DFT results

Sc2Mg3Co(103) surface (P4/mmm, #123)
functional: r2SCAN meta-GGA
work function: 3.73 eV

HfIr2(001) surface (I41/amd, #141)
functional: r2SCAN meta-GGA
work function: 4.80 eV

BiZr4Te3(001) surface (Pmmn, #59)
functional: r2SCAN meta-GGA
work function: 3.85 eV

SrMgPt(100) surface (Pnma, #62)
functional: r2SCAN meta-GGA
work function: 2.51 eV

La3TeS2 (P-3m1), (10-13) surface
functional: r2SCAN meta-GGA
work function: 2.67 eV

perovskite CaNbO3(121) surface
functional: r2SCAN meta-GGA
work function: 2.97 eV

CaLaAl(10-13) surface (P63/mmc, #194)
functional: r2SCAN meta-GGA
work function: 2.98 eV

rhodarsenide (Rh2As), (210) surface plane
functional: r2SCAN meta-GGA
work function: 4.82 eV